{"compound": "PdNbHf", "space_group": "P4/nmm, #129", "system": "(100) surface plane, 6.8 Å film", "method": "DFT (PBEsol)", "surface energy [J/m²]": 2.43}
{"compound": "Zr2VN2", "space_group": "C2/m", "system": "(110) surface, 16.4 Å film", "method": "DFT (LDA)", "remark": "doubtful: it includes the strain energy of another functional's geometry", "surface energy [J/m²]": 3.14}